Simulation summary

compound  system  theory  remark  result
unsupported (100) nanosheet comprising 6 cationic layers of orthorhombic Pca21-ZrO$_2$  polar along c, 1×2 lateral cell, bare faces, 1 Mg for Zr with 1 O vacancy per 51 Å², dopants in the innermost layers  LDA on r2SCAN+rVV10 geometries  not checked against measurements; the doped film is only metastable; includes a rearrangement of a face  energy of solution of Mg from B1 MgO, releasing monoclinic ZrO$_2$ 1.485 eV per Mg; magnitude of the dopant-induced change in the vacuum potential step across the slab 0.14 eV
isolated slab with 6 metal-atom layers built from bulk P42/nmc Hf$_{0.5}$Zr$_{0.5}$O$_2$ in the (101) orientation  Miller indices for a 3.6 × 3.6 × 5.2 Å cell, alternating Hf and Zr planes, unpassivated, 1 Mg_Hf + 1 V_O per 45 Å² cell, dopants in the surface cation layer  r2SCAN+rVV10  not checked against measurements; the doped film is only metastable  energy of solution of Mg from B1 MgO, releasing monoclinic HfO$_2$ 0.126 eV per Mg; ΔE$_{vac}$(doped) − ΔE$_{vac}$(undoped) with ΔE$_{vac}$ taken as dopant-side face minus far face -0.20 eV
anatase TiO$_2$ (101) (bulk I41/amd, free-standing slab, 6 cation layers)  1 Mg_Ti and 1 V_O in a bare 2×1 cell of 39 Å², dopants in the first subsurface cation layer  r2SCAN+rVV10  not checked against measurements  solution energy (taking up rock-salt MgO and giving off rutile TiO2) 1.505 eV per Mg; ΔE$_{vac}$(doped) − ΔE$_{vac}$(undoped) with ΔE$_{vac}$ taken as dopant-side face minus far face -0.37 eV
a free-standing (001) film of 6 cation layers cut from polar orthorhombic (Pca21) HfO2  polar axis c, 1×2 cell, with 2 × (OH⁻ added on the positive face and H⁺ added on the negative face), doped with 1 Mg for Hf and 1 O vacancy per 52 Å² cell, dopants in the middle layers  PBEsol on r2SCAN+rVV10 geometries  not checked against measurements; the doped film is only metastable; includes a lasting rearrangement of the host; includes a rearrangement of a face  energy of solution of Mg from B1 MgO, releasing monoclinic HfO$_2$ 0.330 eV per Mg
7-cation-layer free-standing (0001) slab of hexagonal wurtzite ZnO (P63mc)  2 × 2, OH⁻ and H⁺ adsorbed on the positive and negative faces respectively, 2 of each per cell, 1 Mg for Zn per 36 Å² cell in the outermost cation layer on the positive side  PBEsol on r2SCAN+rVV10 geometries  not checked against measurements  solution energy (taking up rock-salt MgO and giving off wurtzite ZnO) -0.088 eV per Mg